Calculated properties

Q: What does r²SCAN+rVV10 give for antifluorite Ir2P(110) covered by tetragonal Hf2Si(101)?
A: The work of separation is 4.46 J/m², the shortest distance across is 2.32 Å and the contact potential is -1.50 eV.